DFT results

Formula	Space group	Functional	Result
C36H26Br2N2O8	P-1	r2SCAN+rVV10	distance between the nearest hydrogen and nitrogen atoms 1.06 angstrom; distance between the nearest hydrogen and oxygen atoms 1.07 angstrom; distance between the nearest carbon and hydrogen atoms 1.08 angstrom; distance between the nearest carbon and oxygen atoms 1.23 angstrom; shortest C–C distance 1.35 angstrom; distance between the nearest carbon and bromine atoms 1.90 angstrom
Pd2Au2Zn3	C2/m	DFT-r2SCAN	atomic volume 15.9 Å3/atom